Simulation summary

r2SCAN+rVV10 gives the 2D heterostructure WSe2/WS2 an interface binding energy of 17.7 meV Å⁻², a d_interlayer of 3.49 Å and an interface dipole barrier of -0.0292 eV.
r2SCAN+rVV10 gives tetragonal Ta2Ni(110) grown on fcc Cu(111) a separation work of 4.52 J m⁻², a minimum atom–atom distance between film and substrate of 2.62 Å and a contact potential of -0.967 eV.
r2SCAN+rVV10 with HSE06 band edges gives cubic K2PtCl6(111)/cubic SnF3(111) a valence band offset (K2PtCl6 relative to SnF3) of -0.484 eV and a conduction band offset (K2PtCl6 relative to SnF3) of -1.53 eV.
r2SCAN+rVV10 predicts that Pd(001)/Sr-terminated SrHfO3(010) (remark: this method failed a lab check: a work of adhesion's change between two substrates) has an ideal work of separation (W_sep) of 1.23 J m⁻², an effective work of adhesion min(W_sep, 2γ_metal) of 1.23 J m⁻² and a Young–Dupré contact angle of 115 degrees.
r2SCAN+rVV10 gives body-centered cubic V(110) grown on bixbyite Gd2O3(110), coincidence cell 2 a minimum atom–atom distance between film and substrate of 1.95 Å and a potential step due to the interface dipole of 3.29 eV.
r2SCAN+rVV10 gives cubic ZrRu(100) grown on cubic MgTe2(100) (remark: this method failed a lab check: work of separation) a separation work of 2.65 J m⁻².
r2SCAN+rVV10 gives Pnma SrRuO3(010) on Pm-3m VRh3(100) a separation work of 4.76 J m⁻², a minimum atom–atom distance between film and substrate of 1.82 Å and a contact potential of 0.0458 eV.
r2SCAN+rVV10 predicts that I4/mmm In(110) on Pm-3n V3Sn(100), fit 2 has a separation work of 2.09 J m⁻², a minimum atom–atom distance between film and substrate of 2.72 Å and a contact potential of 0.255 eV.
r2SCAN+rVV10 predicts that tetragonal TiAl(101) grown on trigonal Si3N4(10-10) (remark: this method failed a lab check: work of separation) has a separation work of 3.27 J m⁻².
DD-r2SCANH with spin-orbit coupling predicts that CuLaOSe (space group P4/nmm) has a theoretical band gap of 2.80 eV. In the lab, it shows a band gap of 2.8 eV (ZrCuSiAs type).
r2SCAN+rVV10 predicts that β-DyH2(110) grown on cubic RuAl(110), coincidence cell 2 has a separation work of 2.44 J m⁻², a minimum atom–atom distance between film and substrate of 1.80 Å and a contact potential of -3.04 eV.
r2SCAN+rVV10 with HSE06 band edges gives tetragonal InGaP2(100) [zincblende (110)]/tetragonal SnO2(100) a valence band offset (InGaP2 relative to SnO2) of 3.04 eV and a conduction band offset (InGaP2 relative to SnO2) of 1.97 eV.
r2SCAN+rVV10 with HSE06 band edges predicts that trigonal La2O2S(01-11) with a face-centered cubic Pt(111) overlayer (remark: this method failed a lab check: a barrier's change between two metals on one substrate) has an electron Schottky barrier of 2.22 eV and a hole Schottky barrier of 1.86 eV.
r2SCAN+rVV10 gives Fm-3m Al(100) on F-43m BeTe(100), fit 2 a minimum atom–atom distance between film and substrate of 2.53 Å and a potential step due to the interface dipole of -0.765 eV.
r2SCAN+rVV10 with HSE06 band edges gives I-42m Cu2CdGeTe4(001) on I4/mmm Ba3In2O6(001) a valence band offset (Cu2CdGeTe4 relative to Ba3In2O6) of 1.77 eV and a conduction band offset (Cu2CdGeTe4 relative to Ba3In2O6) of 0.183 eV.
r2SCAN+rVV10 gives the 2D heterostructure phosphorene/PtS2 an interface binding energy of 17.6 meV Å⁻², a d_interlayer of 3.35 Å and an interface dipole barrier of -0.0998 eV.
r2SCAN+rVV10 gives trigonal CaMg2Bi2(10-11) grown on cubic BaS(100) a separation work of 0.650 J m⁻², a minimum atom–atom distance between film and substrate of 2.47 Å and a potential step due to the interface dipole of 1.42 eV.
r2SCAN+rVV10 gives orthorhombic CsO(010) grown on tetragonal KInTe2(100) a separation work of 0.241 J m⁻², a minimum atom–atom distance between film and substrate of 3.16 Å and a potential step due to the interface dipole of -1.58 eV.
r2SCAN+rVV10 gives hexagonal WN(10-10) grown on tetragonal SnO2(110) a minimum atom–atom distance between film and substrate of 1.96 Å and a potential step due to the interface dipole of -0.840 eV.
r2SCAN+rVV10 predicts that orthorhombic Cu2GeTe3(010) grown on tetragonal La2Pd2O5(100) (remark: this method failed a lab check: work of separation) has a separation work of 0.788 J m⁻².
r2SCAN+rVV10 with HSE06 band edges predicts that rhombohedral RbLuO2(10-11)/tetragonal SnO2(110), coincidence cell 2 has a valence band offset (RbLuO2 relative to SnO2) of 0.623 eV and a conduction band offset (RbLuO2 relative to SnO2) of 2.94 eV.
r2SCAN+rVV10 gives P63/mmc Pm(0001) on Pnnm CaBr2(110) a minimum atom–atom distance between film and substrate of 2.94 Å and a potential step due to the interface dipole of -0.437 eV.
r2SCAN+rVV10 gives P21/m PbTi3O7(101) on R-3m RbDyS2(11-20) a separation work of 0.843 J m⁻², a minimum atom–atom distance between film and substrate of 2.24 Å and a potential step due to the interface dipole of 0.673 eV.
HSE06 hybrid DFT gives Ga2InN3 (space group Cm) a minimum direct CB1–CB2 splitting near the CBM (HSE06, up to 5 eV) of 2.48 eV.
r2SCAN meta-GGA predicts that Zr3Y5N8 (space group R-3m) has an enthalpy of formation of -1.97 eV per atom.
r2SCAN+rVV10 with HSE06 band edges predicts that R-3 MgTiO3(01-12) on I-42d CuBSe2(101), fit 2 has a valence band offset (MgTiO3 relative to CuBSe2) of -3.17 eV and a conduction band offset (MgTiO3 relative to CuBSe2) of -0.248 eV.
r2SCAN+rVV10 with HSE06 band edges gives monolayer PtSe2 on NbSe2 (remark: this method failed a lab check: a barrier's change between two contacts, against spectra) an electron Schottky barrier of 1.31 eV and a hole Schottky barrier of 0.434 eV.
r2SCAN+rVV10 predicts that C49 ZrSi2(010) grown on cubic ZnSe(100), coincidence cell 2 (remark: this method failed a lab check: work of separation) has a separation work of 1.63 J m⁻².
r2SCAN with HSE06 band edges predicts that NiAl on top of GaAs(110) (remark: this method failed a lab check: a barrier's change between two contacts on one III–V crystal; this method failed a lab check: a barrier's change between two nitrides or other such compounds on Si or Ge) has an electron Schottky barrier of 0.632 eV and a hole Schottky barrier of 0.593 eV. In the lab, NiAl on GaAs shows a Schottky barrier for electrons of 0.73 eV (n-type).
r2SCAN+rVV10 with HSE06 band edges gives Co(0001)/Li2CO3(001) an electron Schottky barrier of 4.38 eV.
r2SCAN meta-GGA predicts that ZnLa2O4 (space group Cmce) has a shear modulus G of 63 GPa and an elastic modulus (E) of 163 GPa.
r2SCAN+rVV10 gives triclinic CaGe2O5(100) grown on rhombohedral Al2O3(01-12) a separation work of 1.32 J m⁻², a minimum atom–atom distance between film and substrate of 1.81 Å and a potential step due to the interface dipole of -0.302 eV.